Simulation summary

Crystal	Case	Method	Remark	Optical relative permittivity parallel to a	ε$_{∞}$ (E ∥ b)	ε$_{∞}$ (E ∥ c)
GdScO$_{3}$ (perovskite)	(111) film at -2% biaxial strain, space group P21/c, pseudocubic axes a ≤ b ≤ c	DFT (PBEsol)	the same calculation in PBEsol on the r2SCAN+rVV10 structure missed its lab check	4.67	4.95	4.95
a (111) superlattice of perovskite SrZrO3 and BaZrO3	3 and 1 cation planes in turn, stress-free, space group P21, pseudocubic axes a ≤ b ≤ c	DFT (PBEsol)	the same calculation in PBEsol on the r2SCAN+rVV10 structure missed its lab check	4.73	4.75	4.75
perovskite-type SrZrO$_{3}$ with 2 Na on the Sr sublattice and 1 vacancy on the O sublattice per 8 formula units	lowest arrangement found, stress-free, space group Pm, pseudocubic axes a ≤ b ≤ c	DFT (PBEsol)	the same calculation in PBEsol on the r2SCAN+rVV10 structure missed its lab check	4.54	4.54	4.44
perovskite-type SrTiO$_{3}$/SrZrO$_{3}$ superlattice with (001) interfaces	2 and 2 cation planes in turn, stress-free, space group Pmc21, pseudocubic axes a ≤ b	DFT-LDA	the same calculation in PBEsol on the r2SCAN+rVV10 structure missed its lab check	5.11	5.11	5.23
Sr$_{5}$Ti$_{4}$O$_{13}$:Zr (Ruddlesden-Popper structure, 2 Zr in place of Ti per 2 f.u.)	lowest arrangement found, stress-free, space group Cc, the ideal Ruddlesden-Popper cell's axes a ≤ b	DFT (PBEsol)	the same calculation in PBEsol on the r2SCAN+rVV10 structure missed its lab check	5.34	5.34	5.28
perovskite-phase BaTiO$_{3}$ with Ca occupying 2 of the Ba sites and Hf occupying 2 of the Ti sites in 8 formula units	one quasi-random cell, stress-free, space group Cm, pseudocubic axes a ≤ b ≤ c	DFT (PBEsol)	the same calculation in PBEsol on the r2SCAN+rVV10 structure missed its lab check; its symmetry isn't settled	5.52	5.52	5.12
Ruddlesden-Popper Sr5Ti4O13 with 2 Sn for Ti in 2 formula units	lowest arrangement found, stress-free, space group Cc, the ideal Ruddlesden-Popper cell's axes a ≤ b	DFT (PBEsol)	the same calculation in PBEsol on the r2SCAN+rVV10 structure missed its lab check	5.32	5.32	5.16
rutile TiO2 with 4 V for Ti and 1 Ti vacancy in 16 formula units	lowest arrangement found, stress-free, space group C2, the ideal rutile cell's axes a ≤ b	PBEsol on r²SCAN+rVV10 geometries	this method missed its lab check	7.47	7.47	8.15
perovskite SrZrO3 with 2 Gd for Sr and 1 Sr vacancy in 8 formula units	lowest arrangement found, stress-free, space group Pm, pseudocubic axes a ≤ b ≤ c	PBEsol on r²SCAN+rVV10 geometries	this method missed its lab check	4.63	4.67	4.76
anatase TiO2 with 4 Mg for Ti and 8 Sb for Ti in 12 formula units	lowest arrangement found, stress-free, space group Cm, the ideal anatase cell's axes a ≤ b	PBEsol on r²SCAN+rVV10 geometries	this method missed its lab check	3.96	3.88	3.95
rutile TiO$_{2}$ with 2 Ti replaced by Sc and 1 by Mo in a supercell of 16 formula units	lowest arrangement found, stress-free, space group Fmm2, the ideal rutile cell's axes a ≤ b	DFT-LDA	the same calculation in PBEsol on the r2SCAN+rVV10 structure missed its lab check; the rutile cell can't hold a distortion that may lower it; functionals give different space groups	7.17	7.17	8.30
perovskite SrTiO3 with 4 Ca for Sr and 4 Zr for Ti in 8 formula units	one quasi-random cell, stress-free, space group P1, pseudocubic axes a ≤ b ≤ c	DFT-LDA	the same calculation in PBEsol on the r2SCAN+rVV10 structure missed its lab check	5.31	5.26	5.26
perovskite SrZrO3 with 1 Bi for Sr and 1 K for Sr in 8 formula units	lowest arrangement found, stress-free, space group P1, pseudocubic axes a ≤ b ≤ c	PBEsol on r²SCAN+rVV10 geometries	this method missed its lab check; functionals give different space groups	4.86	4.81	4.85
perovskite-type BaTiO$_{3}$/BaSnO$_{3}$ superlattice with (111) interfaces	1 and 1 cation planes in turn, stress-free, space group Fm-3m, pseudocubic axes a ≤ b ≤ c	DFT (PBEsol)	the same calculation in PBEsol on the r2SCAN+rVV10 structure missed its lab check	5.35	5.35	5.35
16-formula-unit anatase TiO$_{2}$ cell containing 1 substitutional Pb_Ti and 2 interstitial H_i	lowest arrangement found, stress-free, space group C2, the ideal anatase cell's axes a ≤ b	DFT (PBEsol)	the same calculation in PBEsol on the r2SCAN+rVV10 structure missed its lab check	6.49	6.49	6.10
Ruddlesden-Popper Ba4Hf3O10	(001) film at -2% biaxial strain, space group Cmce, the ideal Ruddlesden-Popper cell's axes a ≤ b	PBEsol on r²SCAN+rVV10 geometries	this method missed its lab check	4.61	4.61	4.61
rutile-type TiO$_{2}$–ZrO$_{2}$ superlattice with (101) interfaces	2 and 2 cation planes in turn, stress-free, space group P21/c, the ideal rutile cell's axes	DFT-LDA	the same calculation in PBEsol on the r2SCAN+rVV10 structure missed its lab check	5.90	6.09	6.77
Sr$_{4}$Ti$_{3}$O$_{10}$:Ba (Ruddlesden-Popper structure, 1 Ba in place of Sr per 2 f.u.)	stress-free, space group Amm2, the ideal Ruddlesden-Popper cell's axes a ≤ b	PBEsol on r²SCAN+rVV10 geometries	this method missed its lab check	5.80	5.80	5.54